DFT results

- TaNaN₂ [#166]: PET-OMat, on slabs that it relaxed and DFT didn't ⟨γ⟩_Wulff (MLIP-only slab relaxation) 0.76 J m⁻², area fraction of the dominant facet family in the Wulff shape (slabs relaxed by MLIP only) 92 %, equilibrium crystal shape (ECS) flatness with MLFF-only slab relaxation 1.04, elongation ratio of the Wulff construction (ML-potential-relaxed slabs, no DFT relaxation) 1, sphericity Ψ of the Wulff construction from MLIP-relaxed slabs without DFT relaxation 0.83
- aluminium antimonide (AlSb) [#216]: HSE06+D3 total magnetic moment per atom 0.00 μ_B/atom
- aluminium selenite (Al₂(SeO₃)₃) [#176]: r2SCAN STH binding energy 0.65 eV, depth of the in-gap state of the self-trapped hole 1.71 eV
- KAgMg2Cl6 [Pmc21], element: Ag, temperature: 600, vacancies: 4: PET-MAD, by classical dynamics (remark: an upper limit) log10 Ag self-diffusivity (or upper limit) in MD simulations with a universal machine-learned force field at T = 600 K and 4% Ag-site vacancy concentration -6.92 cm²/s, log₁₀ Ag-ion conductivity (or upper bound) at 600 K with 4% Ag vacancies from MD with a universal interatomic potential -2.83 S/cm
- Sc₈LiK₇Cl₁₆F₁₆ [#42]: HSE06 atomic volume 22.8 Å³/atom
- dimagnesium diphosphate (Mg₂P₂O₇) [#14]: r2SCAN ΔH_f -2.77 eV atom⁻¹
- Ni₂ThH₂ [#191]: r²SCAN+rVV10 ΔH_f -0.40 eV atom⁻¹
- C11b PdTi₂(103): r²SCAN+rVV10 E_vac − E_F 4.27 eV